Calculated properties

* BaSrCuO$_{3}$ (barium strontium copper oxide) (space group No. 44), +1% biaxial strain in the (001) plane: PBE strain energy per atom 1.317 meV/atom, ⟨σ$_{∥}$⟩ (tension positive) 1.391 GPa
* YLuSi2O7 (space group C2): PBEsol orientationally averaged effective hole mass (harmonic average) 2.598 m₀
* InAlNSb (space group R3m), +2% biaxial strain in the (0001) plane: LDA calculated energy gap 0.00 eV
* CsCl-type lithium auride, +3% shear strain between [001] and [110]: PBEsol avg. NN distance r$_{NN}$ 2.635 Å, minimum first-shell distance around Li 2.635 Å, longest Li bond length in the first coordination shell 2.711 Å